We ran PBEsol on the (110) surface of Rb2HgO2 in I4/mmm (8.7 Å film) and found that its VBM depth below vacuum is 3.92 eV.

When Li1 Se2 Tl1 in I$\bar{4}$2d, No. 122 is calculated with r2SCAN, the calculated maximum gap around the Fermi energy is 1.191 eV and the calculated HOMO-LUMO gap is 1.191 eV.

When Ba1 La1 O5 Ti2 in P4/mmm, No. 123 is calculated with PBEsol, the density of electronic states g(E) within roughly 0.4 eV on either side of the Fermi level is 0.360 states/eV per atom.

When Pb3 Se1 Te2 in Pmmn, No. 59 is calculated with PET-OMat-S (machine-learned potential), the formation energy from the elements is -0.46 eV per atom.

When Cu$_\text{Mg}$ (site 2 of 2) in Mg1 O5 Si1 Ti1 in P1, No. 1 (on 1 of 4 sublattice sites) is calculated with PBEsol, the calculated maximum gap around the Fermi energy is 1.438 eV and the calculated HOMO-LUMO gap is 0.895 eV.

We ran r2SCAN on the (100) surface of La2Sc2Ge2N in I4/mmm (8.7 Å film) and found that its calculated electronic band gap is 0.00 eV.

When Fe2Ni3Cu in P4/mmm is calculated with r2SCAN, the density of electronic states g(E) within roughly 0.2 eV on either side of the Fermi level is 0.646 states/eV per atom, the spin polarisation near the Fermi level is -58.21 % and the largest atomic spin magnetic moment is 2.968 μB.

When Se$_\text{As}$ in As1 K1 Li2 in R$\bar{3}$m, No. 166 (on 1 of 16 sublattice sites) is calculated with r2SCAN+D3(BJ)-ATM (remark: doubtful), the net spin magnetic moment per cell is 0.000 μB and the largest atomic spin magnetic moment is 0.000 μB.

When neutral V$_\text{Sr}$ in Hf1 O3 Sr1 in R$\bar{3}$, No. 148 (30-atom host supercell, chemical potentials taken from the elemental phases) is calculated with PBEsol, the defect formation enthalpy ΔH$_f$ is 9.11 eV.

We ran MS-B86bl on P$_\text{Se}$ (next to 3 Cu and 3 Hf) in Cu2 Hf1 Se3 in P$\bar{1}$, No. 2 (on 1 of 12 sublattice sites) (remark: doubtful: it includes the strain energy of another functional's geometry) and found that its substitutional energy is 0.90 eV.

When a neutral Au-on-Sc antisite (14-fold site) in MgSc3Au2 in P4/mmm (54-atom cell, from the pure elements) is calculated with rMS-RPBEl (remark: doubtful: it includes the strain energy of another functional's geometry), the defect formation enthalpy ΔH$_f$ is 0.33 eV.

When neutral Al$_\text{Sn}$ (4-fold site) in Al1 Ir4 La2 Sn3 in P$\bar{4}$m2, No. 115 (30-atom host supercell, chemical potentials taken from the elemental phases) is calculated with r2SCAN+rVV10 (remark: doubtful: it includes the strain energy of another functional's geometry), the defect formation enthalpy ΔH$_f$ is -0.54 eV.

When the (110) surface of Ca4FeO5 in I4/m (10.4 Å film) is calculated with TASK, the magnetization M is 0.40 μB/atom.

We ran r2SCAN on the (100) surface of BaAu2AgGa in I-4m2 (6.7 Å film) and found that its specific surface energy is 0.74 J/m^2.

When K1 Na2 O4 V1 in I$\bar{4}$2m, No. 121 is calculated with PBEsol, the electron effective mass is 2.20 m0.

When Cu substituting for Sn in L12 Pt3Sn in Pm-3m (25% Cu) is calculated with WC, the density of electronic states g(E) within roughly 0.4 eV on either side of the Fermi level is 0.693 states/eV per atom.

When Rh1 Ru1 Zr2 in Amm2, No. 38 is calculated with r2SCAN, the density of electronic states g(E) within roughly 0.4 eV on either side of the Fermi level is 0.487 states/eV per atom, the G$_{Hill}$ is 58.77 GPa, the Hill Young's modulus E$_H$ is 158.8 GPa, the Hill-averaged Poisson ratio is 0.351, the speed of sound (longitudinal, polycrystalline) is 5.335 km s⁻¹ and the polycrystalline shear wave velocity is 2.555 km s⁻¹.

When neutral Pt$_\text{Mn}$ in Mn1 Pd2 Pt1 in P4/mmm, No. 123 (32-atom host supercell, chemical potentials taken from the elemental phases) is calculated with PBEsol, the defect formation enthalpy ΔH$_f$ is 0.95 eV.

When Ba4Fe3PbO12 in Im-3m is calculated with r2SCAN (remark: doubtful), the spin polarisation near the Fermi level is 68.52 %.

When the (11-20) surface of KPtF6 in R-3m (7.6 Å film) is calculated with r2SCAN, the average nearest-neighbor distance is 2.004 Å, the slab thickness between the outermost nuclei is 6.493 Å and the shortest nearest-neighbor distance is 1.886 Å.

We ran r2SCAN on the (100) surface of CaMgGe in Pnma (14.8 Å film) and found that its specific surface energy is 0.89 J/m^2.

We ran r2SCAN on Zn$_\text{Al}$ (site 3 of 4) in Al9 Co1 Mo1 Nb1 in P312, No. 149 (on 1 of 27 sublattice sites) and found that its lattice parameter a is 4.888 Å, its unit-cell parameter c is 8.688 Å, its average bond length at the dopant site (12 nearest neighbors) is 2.784 Å and its change in average atomic volume is -0.160 %.

When Al3 Li1 Ni3 Sc3 Zn2 in Imm2, No. 44 is calculated with optB88-vdW, the density of electronic states g(E) within roughly 0.4 eV on either side of the Fermi level is 0.526 states/eV per atom.

When Pd3AsSe in C2/m is calculated with OFR2, the density of electronic states g(E) within roughly 0.2 eV on either side of the Fermi level is 0.584 states/eV per atom.